Computed values

Crystal, Space group, Theory, Result
SrAg5Se4, Immm, DFT-LDA, density of states within about 0.4 eV of the Fermi level 0.402 states/eV per atom
InSbGeTe4, R3m, HSE06 hybrid DFT, calculated band gap 0.5 eV